Calculated properties

Formula; Method; Remark; Thermodynamic energy threshold E_thr at 0 K [eV]
electron-induced fragmentation of a free Ni(O2CH) molecule into a singly charged nickel cation, neutral O2CH and 2 outgoing electrons; ωB97M-V//ωB97X-D3(BJ); not checked against measurements; 11.72